Computed values

PBEsol gives ordered GaP0.8Sb0.2 (space group Imm2, no. 44) (+0.5% (100) biaxial strain) a calculated Eg^dir of 0.608 eV.

DD-RSH-CAM gives Ba2PbF6 (space group Immm, no. 71) (-0.8% (010) biaxial strain) a calculated Eg^dir of 9.363 eV.

PBEsol predicts that Ba2NiPt2 (space group P-3m1) has a formation energy per atom of -0.41 eV per atom.

MACE-MPA-0 (machine-learned potential) predicts that K3NbO4 (space group Imm2, no. 44) has a V/N of 24.3 Å^3/atom.

HSE06 predicts that CsAsO3 (space group Pmmn, no. 59) has a calculated band-gap energy of 4.70 eV.

PBEsol predicts that Zr2PdAu3Al2 (space group P3m1, no. 156) has a calculated band-gap energy of 0.00 eV.

AM05 predicts that KIn3F4 (space group Pm, no. 6) has an electron band mass of 0.53 mₑ.

PBEsol gives RaSe2 (space group C2/c, no. 15) a bulk elastic modulus of 33 GPa.

MACE-MPA-0 (machine-learned potential) gives K3EuBi2S6 (space group C2/m, no. 12) a lowest q = 0 optical phonon frequency ν_opt (minus sign if imaginary) of 39.97 cm⁻¹.

PBEsol+DMFT predicts that Mo2C (space group P-3m1, no. 164) has a largest persistent d-electron local moment in the paramagnet of 0.080 μB, a largest equal-time local magnetic moment of any d shell of 1.749 μB and a m*/m_band of 1.107.

HISS predicts that FePt2Hg (space group P4/mmm, no. 123) (at the lattice parameters of FePt2Zn) has a calculated band-gap energy of 0.00 eV.

r2SCAN gives NiAg7 (space group Fm-3m, no. 225) a V/N of 16.4 Å^3/atom.

SOGGA11 predicts that ZrVSb (space group I4/mmm) has a formation energy per atom of -0.60 eV per atom.

SevenNet-0 (machine-learned potential) predicts that AuNi2In (space group F222, no. 22) has a V/N of 15.1 Å^3/atom.

MACE-MPA-0 (machine-learned potential) gives ordered Mg0.75Hg0.25S (space group P-43m, no. 215) a Voigt–Reuss–Hill shear modulus of 18.16 GPa, a Young's modulus (Voigt–Reuss–Hill average) of 49.00 GPa, a C11 of 66.88 GPa, a C12 of 47.94 GPa, a C44 of 28.02 GPa and a Poisson's ratio (Voigt–Reuss–Hill average) of 0.349.

SCAN gives MgY3S (space group Pm-3m, no. 221) (remark: doubtful: it includes the strain energy of another functional's geometry) a formation energy per atom of -0.87 eV per atom.